| formula | space group | system | theory | remark | result |
|---|---|---|---|---|---|
| MgZn$_3$S$_2$Te$_2$ | Amm2 | - | DFT-PBEsol | doubtful | static dielectric constant κ 10.2 |
| MoSiGe | P3$_2$12 | - | r²SCAN+D3(BJ)-ATM | - | mean atomic volume 14.0 Å³ per atom |
| vanadium hemicarbide | R$\bar{3}$m | at the lattice parameters of Mo$_2$C | DFT-r2SCAN | - | lowest zone-center optical phonon frequency (negative if imaginary) 212.1 cm^-1 |
| TaPt$_2$Ag | I4/mmm | - | DFT-HSE06 | - | lowest zone-center optical phonon frequency (negative if imaginary) 114.5 cm^-1 |
| Cd2Zn3S2Se3 | Imm2 | - | RS-DDH | - | calculated minimum direct band gap 2.098 eV |
| BaCaLi$_2$Zn$_2$ | P$\bar{3}$m1 | - | DFT-r2SCAN | without LO-TO splitting | highest-frequency Γ mode without LO–TO splitting 303 cm^-1 |
| MgAu2F8 | C2/m | -3% biaxial strain in the (001) plane | r²SCAN+D3(BJ) | - | cell length a 8.598 angstrom; b-axis lattice constant 6.255 angstrom; c 5.478 angstrom; calculated density 6.601 g/cm^3; ⟨d$_{NN}$⟩ 1.923 angstrom; distance from gold to the closest atom in its first coordination shell 1.907 angstrom |
| Pt | P63/mmc | - | optB88-vdW | - | density of states within about 0.2 eV of the Fermi energy 1.893 states/eV per atom; average electron speed at the Fermi level 3.155 10⁵ m/s; energy relative to fcc 25.40 meV per atom |
| 2H-copper(I) aluminate | - | external pressure of 4 GPa | DFT-HSE06 | - | calculated minimum direct band gap 4.079 eV |
| Ga$_{2}$InZr | I-4m2 | - | DFT-HSE06 | - | Debye temperature (elastic) 376.5 K |
| cobalt monosilicide | Pnma | - | WC | - | calculated bandgap energy 0.00 eV |
| W$_5$Mo$_4$ | I4/mmm | - | EAM (force field) | without LO-TO splitting | highest-frequency Γ mode without LO–TO splitting 252 cm^-1 |
| CdHgZn$_2$Se$_4$ | P3m1 | - | DFT-r2SCAN | - | mean atomic volume 25.9 Å³ per atom |
| Sn7C | Pm | +5.4% shear strain between [001] and [010] | DFT-PBEsol | without LO-TO splitting | highest-frequency Γ mode without LO–TO splitting 523 cm^-1 |
| Ti$_2$WMoS$_2$Se$_6$ | Pmm2 | +2% isotropic strain within the (010) plane | PBEsol+DMFT | - | max. long-lived d moment (PM state) 0.273 μ_B; largest instantaneous d-electron local moment 1.778 μ_B; effective mass enhancement 1.100 |
| CaYAu$_2$Ga$_4$ | Amm2 | - | DFT-PBEsol | without LO-TO splitting | highest-frequency Γ mode without LO–TO splitting 220 cm^-1 |
| HfTiZr$_6$ | Cmmm | - | DFT-PBEsol | - | calculated bandgap energy 0.00 eV |
| CsKLi$_2$ZrSe$_4$ | P2 | -2% axial strain in the [100] direction | DFT-HSE06 | - | calculated minimum direct band gap 3.428 eV |
| BeZn$_3$S$_2$Se$_2$ | Cmm2 | -1% isotropic strain within the (001) plane | GLLB-SC | - | calculated minimum direct band gap 3.578 eV |
| Cd$_2$WMoN$_4$ | P$\bar{6}$m2 | - | DFT-HSE06 | - | density of states within about 0.2 eV of the Fermi energy 0.065 states/eV per atom |
| VNi$_6$Cd | P4/mmm | - | DFT-r2SCAN | - | formation energy from the elements -0.07 eV/atom |
| MgCdPb2P4 | I-4 | - | DFT-PBEsol | without LO-TO splitting | highest-frequency Γ mode without LO–TO splitting 352 cm^-1 |
| K$_2$PbSTe | P2$_1$/m | - | r²SCANh+SOC | - | calculated bandgap energy 1.60 eV |
| H4PbNCl3 | R3 | +1.12% shear strain between [1-100] and [0001] | DFT-r2SCAN | - | total energy per atom referenced to zero strain 0.081 meV per atom; shear stress τ 0.119 GPa |